Calculated properties

| formula | symmetry | functional | remark | energy of mixing from In4GaSb5 and In4GaAs5 in the Imm2 structure [meV/atom] |
|---|---|---|---|---|
| ordered In0.8Ga0.2Sb0.2As0.8 | Imm2, #44 | GGA-PBE | doubtful: it includes the strain energy of another functional's geometry | 1.714 |